Simulation summary

compound & symmetry & case & method & remark & formation enthalpy [eV per atom] & measured \\
\hline
Al3B5N5As3 & P3m1 & - & r2SCAN+rVV10 & - & -0.16 & - \\
Na6Fe2O5 & Cm & - & r²SCAN & - & -1.51 & - \\
WNi4Al3 & I4/mmm & - & r²SCAN & - & -0.40 & - \\
IrN2 & Pnnm & - & HSE06 & doubtful: it includes the strain energy of another functional's geometry & 0.43 & - \\
MoMn3S4 & P-43m & - & SOGGA & doubtful & -0.46 & - \\
In3Al2N2As3 & Imm2 & - & AM05 & doubtful: it includes the strain energy of another functional's geometry & -0.17 & - \\
Cs4MgCdGe2 & C2/m & - & r²SCAN & - & -0.18 & - \\
MgAl2Se4 & Ima2 & Ima2 atomic arrangement & BEEF-vdW & - & -0.96 & - \\
W3TiS8 & P-6m2 & - & rev-vdW-DF2 & - & -1.05 & - \\
NiB2SiO6 & R-3 & - & BLYP & doubtful: it includes the strain energy of another functional's geometry & -2.09 & - \\
Ag4CaBi2 & C2/m & - & r²SCAN & doubtful: it includes the strain energy of another functional's geometry & -0.20 & - \\
Ti2Cr2FeBi2 & I4/m & - & PBE & - & 0.05 & - \\
AuIn2BiSe2 & I-4m2 & - & r²SCAN & - & -0.23 & - \\
PbHfSe3 & Pm-3m & - & r²SCAN & - & -0.87 & - \\
NpNi2Si2 & I4/mmm & - & LDA & doubtful: it includes the strain energy of another functional's geometry & -0.45 & - \\
Ti6SiC2 & P-6 & - & r2SCAN+rVV10 & doubtful: it includes the strain energy of another functional's geometry & -0.59 & - \\
Nb8Cu & I4/mmm & - & SevenNet-0 (machine-learned potential) & - & 0.06 & - \\
trinickel diselenide & Cmcm & - & WC & doubtful: it includes the strain energy of another functional's geometry & -0.19 & Ni3Se2 (R32): formation enthalpy -179.5 kJ/mol (298.15 K, direct reaction calorimetry) \\
MgCd3Hg2Te6 & C2 & - & WC & doubtful: it includes the strain energy of another functional's geometry & -0.34 & - \\
Zr6C3N2 & C2/m & - & r²SCAN & - & -1.42 & - \\
CdSnZn2Te4 & C2/m & - & HSE06 & doubtful: it includes the strain energy of another functional's geometry & -0.31 & - \\
Sn2PbBi2 & I4/mmm & - & r2SCAN+SOC & doubtful: it includes the strain energy of another functional's geometry & 0.17 & - \\
In2Ga2Se3Te3 & P2/m & - & MS-B86bl & doubtful: it includes the strain energy of another functional's geometry & -0.26 & - \\
Ru4Co5Ni & P-6m2 & - & r²SCAN & doubtful: it includes the strain energy of another functional's geometry & 0.13 & - \\
Cd2Zn2SeTe3 & Fmm2 & - & PBEsol & - & -0.43 & - \\
Pb2Zn2SSe3 & R3m & - & PBEsol & - & -0.46 & - \\
Ti3MoAl8 & Cm & - & PBEsol & - & -0.37 & - \\
LiNbRhTl & F-43m & - & optB88-vdW & - & -0.16 & - \\
KRuAlH6 & P312 & - & LDA & doubtful: it includes the strain energy of another functional's geometry & -0.37 & - \\
Li2SnI4 & P-1 & P-1 order & PET-OMAD-S+D3(BJ) (machine-learned potential) & - & -1.21 & - \\
CuSnGeO5 & C2/c & - & vdW-DF-cx & doubtful: it includes the strain energy of another functional's geometry & -1.35 & - \\
Ti5MoSi2 & P-4m2 & - & PBEsol & - & -0.51 & - \\